DFT results

* Al(CH3)3Cl(a) → Al(CH3)2Cl(a) + CH3(a) on the rhodium (211) surface: harmonic transition-state theory on RPBE//rev-vdW-DF2 (remark: a pose with a barely broken bond is lower) 200 °C forward rate constant, log10(k/s⁻¹) 13.0, 300 °C forward rate constant, log10(k/s⁻¹) 13.1, 400 °C forward rate constant, log10(k/s⁻¹) 13.1
* β-Si3N4(10-10) surface with 4.5 NH2/nm² and 4.5 NH/nm², recoil ejection of Si(NH2) from the surface, kick along the outward normal to the group Si(NH2) as a whole, which has 3 Si-N bonds to the surface and whose Si lies 2.23 Å below the highest atom, 1.32 nm² cell at 0 K, one trajectory after a recoil of 18.95 eV: r²SCAN molecular dynamics maximum restoring force on Si(NH2) 9.75 eV/Å, vertical displacement of Si(NH2) at maximum force 0.930 angstrom, polar ejection angle θ of Si(NH2) at the moment of escape 20 degrees, lateral kinetic energy of Si(NH2) as it clears the surface 0.27 eV, internal (rotational + vibrational) kinetic energy of the ejected Si(NH2) as it comes clear 0.33 eV, lattice kinetic energy as the departing Si(NH2) clears the slab 1.96 eV
* gas-phase ion-pair formation e⁻ + AlMe3(NCMe) → AlMe3⁻ + MeCN⁺ + e⁻, NCMe: acetonitrile: B2GP-PLYP-D3(BJ)//ωB97X-D3(BJ) (remark: not checked against measurements) E_th (thermochemical, 0 K) 12.92 eV
* the gas-phase dissociation SeMe(SH)⁻ → SeMe + SH⁻: ωB97M-V//ωB97X-D3(BJ) (remark: not checked against measurements) ΔE_diss(0 K) 0.73 eV